Computed values

Calculations on PbSn2GeTe4 in Pm with r²SCAN's bands fitted to HSE06's (with spin-orbit coupling) yield a band gap used in the calculation (HSE06 with spin-orbit coupling) of 0.29 eV.